First-principles data

According to DFT-r2SCAN, amorphous lanthanum aluminum silicon oxynitride (La0.85Al0.09Si0.06O1.396N0.089) (remark: a learned potential made the glass) has a static dielectric constant of 27.7.

According to DFT-r2SCAN, amorphous Al62Si38 oxide (remark: a learned potential made the glass) has a static dielectric constant of 6.45.